Simulation summary

orthorhombic copper germanate [Pmma, #51]
functional: r2SCAN+D3(BJ)
remark: not the ground state
largest spin moment on one atom: 0.713 μB

cubic CdSc3O [Pm-3m, #221]
functional: MACE-MPA-0 (machine-learned potential)
lowest optical phonon at the zone centre (negative if imaginary): 134.3 cm⁻¹

orthorhombic AgAl3 [Pmmm, #47], on the lattice of NiAl3
functional: MS2
density of states within about 0.2 eV of the Fermi level: 0.318 states/eV per atom
mean Fermi velocity: 10.56 10⁵ m/s

tetragonal TaNbCu2Si4 [P4mm, #99]
functional: r2SCAN+SOC
volume: 13.9 Å³ per atom

rhombohedral Ga7P3As2Sb2 [R3m, #160], +2.4% shear strain between [11-20] and [0001]
functional: HISS
computed band gap: 0.68 eV

trigonal C2V3Mo [P-3m1, #164]
functional: DFT-PBEsol
formation energy: -0.46 eV per atom

AlB2-type ZrB2 [P6/mmm], +1.5% shear strain between [0001] and [1-100]
functional: PET-MAD-S 1.6 (machine-learned potential)
energy relative to the unstrained cell: 1.394 meV/atom
shear stress: 3.100 GPa

trigonal Sn2ZrS2Se4 [P-3m1, #164]
functional: DFT-HSE06
remark: doubtful: it includes the strain energy of another functional's geometry
formation energy: -0.83 eV per atom